1. cubic boron nitride, N vacancy, charge +2, spin 1/2, about Td symmetry, nucleus: B with 3 N at 1.49 Å, with the most spin, mean of 4 alike: DD-PBE0 on HSE06 geometries a_iso(¹¹B) 11.8 MHz, ¹¹B anisotropic hyperfine constant b (A∥ = a + 2b) 9.72 MHz, ¹¹B quadrupolar coupling constant CQ 3.64 MHz, atomic spin population (Voronoi partitioning) 0.175 electrons